Simulation summary

Cu(100) under 1.5% of biaxial tension | r²SCAN+rVV10 | d-band center of surface-layer Cu relative to the Fermi level: -2.47 eV